MgGa4P4S (space group R3m, rhombohedral) by DFT (r2SCAN) (remark: doubtful) => average electron effective mass 0.20 m_0
Cs3Ag3Sb2 (space group R-3m, rhombohedral) by r2SCAN+D3(BJ)-ATM+SOC => average electron effective mass 0.40 m_0
CaH4O2BrCl (space group Cm, monoclinic) by hybrid DFT (HSE06) => average electron effective mass 0.47 m_0
TiSi5C6 (space group R3, rhombohedral) by MS1 => average electron effective mass 0.68 m_0